DFT results

Calculations on orthorhombic ZrTaTi₆Si₈ (Pmm2) (at 12 GPa) with r²SCAN yield a maximum first-shell bond length around titanium of 2.927 Å and a (V − V0)/V0 of -7.460 %.
With PW91, we obtain for B2 MnZn a magnetization M of 0.00 Bohr magnetons per atom.
Calculations on orthorhombic LaGaO₃ (Imma) (+1.5% biaxial strain in the (010) plane, other dimensions held) with GGA-PBE yield a calculated smallest valence-to-conduction band gap at the same k-point of 3.451 eV. In experiments on unstrained LaGaO3 (orthorhombic perovskite, Pnma), the band gap is 4.4 eV.
Calculations on monoclinic Ta₄NbMo₃C₄ (Pm) with GGA-PBEsol yield a near-Fermi-level density of states (DOS, window half-width ≈ 0.4 eV) of 0.390 states/eV per atom.
With GGA-PBE, we obtain for Cd3GaN (Pm-3m) an average volume per atom of 20.1 Å³ per atom.
With GGA-PBEsol, we obtain for Y2PdO4 (I4/mmm) a near-Fermi-level density of states (DOS, window half-width ≈ 0.2 eV) of 0.273 states/eV per atom.
Calculations on tetragonal BaPbHf₂O₆ (I4̄2m) with GGA-PBE (remark: doubtful) yield a CBM effective mass of 0.43 mₑ.
Calculations on B2 RuSi with GGA-PBEsol yield an average volume per atom of 12.3 Å³ per atom.
Calculations on orthorhombic Sn₂Si₂Ge₃C (Fmm2) with rev-vdW-DF2 yield a calculated band gap of 0.00 eV.
Calculations on cubic ordered Cd₀.₇₅Zn₀.₂₅Se (P4̄3m) with PET-MAD-S 1.6 (machine-learned potential) yield an average volume per atom of 27.2 Å³ per atom.
Calculations on tetragonal Ba₂TiSnO₆ (P4/mmm) (+4.5% uniaxial strain along [110], other dimensions held) with rigid-ion Morse (force field) yield an energy difference ΔE with respect to the unstrained lattice of 22.19 meV atom⁻¹ and a uniaxial stress σ (positive in tension) of 11.20 GPa.
Calculations on tetragonal SrPCl (I4mm) with MACE-MPA-0 (machine-learned potential) yield an average volume per atom of 29.2 Å³ per atom.
Calculations on RbLiMgF4 (P4/mmm) (at 4 GPa) with r²SCAN yield a CBM effective mass of 0.58 mₑ.
With GGA-PBE, we obtain for tetragonal ordered SnS₀.₅Se₀.₅ (P4/mmm) (+0.8% uniaxial strain along [100]) a lowest ω_opt(Γ) (< 0 if imaginary) of -98.15 cm^-1.
Calculations on Fe4Co3Ni (Im-3m) with PET-OMat-S (machine-learned potential) yield an average volume per atom of 11.5 Å³ per atom.
With GLLB-SC, we obtain for trigonal ordered MoS₀.₂₅Se₁.₇₅ (P3m1) a calculated smallest valence-to-conduction band gap at the same k-point of 1.250 eV.